Simulation summary

Within r2SCAN, the (101̄0) facet of Co₂Ag (P3̄m1) (9.1-Å-thick slab) is found to have a magnetic moment of 1.26 μB/atom.
Within HSE06, a (110) film of MnPd4Cu4 (about 11 Å thick (on the ordered crystal's own axes)) is found to have a magnetic moment of 0.52 μB/atom.
Within HSE06, the (112̄0) facet of ordered CrTa₀.₅Nb₀.₅C₂ (R3̄m) (6.1-Å-thick slab) is found to have a magnetic moment of 0.71 μB/atom.
The (100) facet of YMnSiN (P4/nmm) (7.2-Å-thick slab) was studied in LDA, where its magnetic moment equals 0.45 μB/atom.
The (110) facet of Mn₃Pt₂Ni₅ (Pmmm) (4.2-Å-thick slab) was studied in HSE03, where its magnetic moment equals 1.84 μB/atom.
The (101) facet of RhNi₄ (I4/m) (9.0-Å-thick slab) was studied in r2SCAN+rVV10, where its magnetic moment equals 0.86 μB/atom.
Within PBEsol+SOC, the (010) facet of Ga₂V₂O₇ (C2/m) (4.3-Å-thick slab) is found to have a magnetic moment of 0.18 μB/atom.
double perovskite Ba₂NiMoO₆ (Fm3̄m) was studied in PBEsol+U, where its magnetic moment equals 0.20 μB/atom.